Computed values

Within r2SCAN molecular dynamics, the recoil ejection of Mo from the surface of initially adsorbate-free Mo(100) slab with S added at an areal density of 7.6 nm⁻² (θ = 0° kick along the outward normal to Mo, 8.432 eV, anchored by 9 Mo-Mo and 4 Mo-S bonds, 1.25 Å below the highest atom, 0.79 nm² cell, 0 K, single trajectory) is found to have an out-of-plane kinetic energy of the molybdenum atom at 135.08 fs of 1.00 eV, an out-of-plane kinetic energy of the molybdenum atom at 177.55 fs of 0.51 eV and an out-of-plane kinetic energy of the molybdenum atom at 237 fs of 0.25 eV.